First-principles data

HISS predicts that orthorhombic AlMoTi2N2 (space group Imm2, orthorhombic) (remark: without LO-TO splitting) has a highest Γ-point phonon frequency of 734 cm^-1.
PET-OMAD-S (machine-learned potential) predicts that orthorhombic ordered PtSe0.5S0.5 (space group Fmmm, orthorhombic) (remark: without LO-TO splitting) has a highest Γ-point phonon frequency of 396 cm^-1.
DFT-r2SCAN gives tetragonal LiRh2Zr (space group P4/mmm, tetragonal) (remark: without LO-TO splitting) a highest Γ-point phonon frequency of 445 cm^-1.
PET-MAD-S 1.6 (machine-learned potential) gives tetragonal ordered Cd0.25Zn0.75Se (space group P-4m2, tetragonal) (remark: without LO-TO splitting) a highest Γ-point phonon frequency of 230 cm^-1.
DFT-r2SCAN predicts that Al3N2As (space group I-4m2) (on the lattice of Al3N2P) (remark: without LO-TO splitting) has a highest Γ-point phonon frequency of 658 cm^-1.
DFT-PBEsol predicts that rhombohedral Al2GaBAs4 (space group R3m, rhombohedral) (remark: without LO-TO splitting) has a highest Γ-point phonon frequency of 622 cm^-1.
DFT-HSE06 gives cubic InPdPtSc (space group F-43m, cubic) (biaxially strained by -2.4% in the (111) plane) (remark: without LO-TO splitting) a highest Γ-point phonon frequency of 237 cm^-1.
DFT-r2SCAN gives trigonal Mo4W3Nb2 (space group P-3m1, trigonal) ((0001) in-plane biaxial strain of +1%, no out-of-plane cell relaxation) (remark: without LO-TO splitting) a highest Γ-point phonon frequency of 244 cm^-1.
PET-OMAD-S (machine-learned potential) predicts that orthorhombic InBPAs (space group Pmm2, orthorhombic) (remark: without LO-TO splitting) has a highest Γ-point phonon frequency of 770 cm^-1.
DFT-r2SCAN gives orthorhombic Al2Cu3Ru (space group Cmmm, orthorhombic) (with the lattice vectors of NiCu3Al2) (remark: without LO-TO splitting) a highest Γ-point phonon frequency of 372 cm^-1.
DFT-PBEsol gives InGa5As6 (space group R3) (remark: without LO-TO splitting) a highest Γ-point phonon frequency of 264 cm^-1.
PET-OMat-S (machine-learned potential) predicts that Ag3Sb11 (space group Cm) (remark: without LO-TO splitting) has a highest Γ-point phonon frequency of 177 cm^-1.
MACE-MPA-0 (machine-learned potential) gives tetragonal Pd2ScLa (space group P4/mmm, tetragonal) (remark: without LO-TO splitting) a highest Γ-point phonon frequency of 166 cm^-1.
DFT-PBEsol gives Sc3YO6 (space group P3m1) (remark: without LO-TO splitting) a highest Γ-point phonon frequency of 613 cm^-1.
DFT-PBEsol gives Sn4PbSe5 (space group I4/m) (remark: without LO-TO splitting) a highest Γ-point phonon frequency of 130 cm^-1.
DFT-HSE06 predicts that ScAg3As2O8 (space group C2/m) (remark: without LO-TO splitting) has a highest Γ-point phonon frequency of 880 cm^-1.